Computed values

Q: What does BLYP+D3 give for stannite copper cadmium tin selenide (+4.5% uniaxial strain along [001])?
A: The total energy per atom referenced to zero strain is 4.238 meV/atom and the uniaxial normal stress (compression negative) is 1.399 GPa.

Task: estimate the r²SCAN result for Pb4CdS3Se2 (space group No. 107) (+1.5% biaxial strain in the (110) plane).
Answer: total energy per atom referenced to zero strain 4.347 meV/atom and average in-plane stress (tensile positive) 1.629 GPa

Task: estimate the r²SCAN result for Be2SSe (space group No. 115) (+2% biaxial strain in the (100) plane).
Answer: total energy per atom referenced to zero strain 7.597 meV/atom and average in-plane stress (tensile positive) 3.837 GPa

Task: estimate the PET-OMAD-S+D3(BJ) (machine-learned potential) result for InAlN2 (space group No. 166) (+1.2% biaxial strain in the (0001) plane).
Answer: total energy per atom referenced to zero strain 5.152 meV/atom and average in-plane stress (tensile positive) 6.568 GPa